Formula, Space group, System, experimental value, Method, Remark, Electron effective mass [m_0]
monoclinic tungsten trioxide, P2_1/c, -1% [010] uniaxial strain, "unstrained WO3 (P21/c): electron mass = 0.9 m_e (298 K, approximate value)", GGA-PBEsol, doubtful, 0.40
In2Ga2AlP5, R3m, -, -, GGA-PBEsol, -, 0.10
WMoS4, Cm, "(100) biaxial strain, ε = -1.2%", -, GFN1-xTB (tight binding), doubtful, 1.05
cubic elpasolite cesium sodium yttrium fluoride, -, -, -, r2SCAN meta-GGA, -, 0.47
In2GaAlSe6, -, "isolated sheet, +6% in-plane biaxial strain", -, GGA-PBE, -, 0.36
SnSi5C6, C2, -, -, GGA-PBEsol, -, 0.29
HfZrS3Se, P3m1, -, -, DFT-LDA, doubtful: the gap is so narrow that the bands may be inverted, 0.48
BaSr2Cl6, P-6, -4.5% biaxial strain in the (0001) plane, -, GGA-PBEsol, -, 0.55
Sn3GeO8, P2, +2% uniaxial strain along [010], -, rSCAN, -, 0.21
Bi2ScAlO6, R3, -, -, RPBE, -, 0.56
PbSrSn2O6, P4/mmm, -, -, DFT-LDA, -, 0.25
Pb3HfTi2O9, Cmmm, at 8 GPa, -, GGA-PBEsol, -, 0.68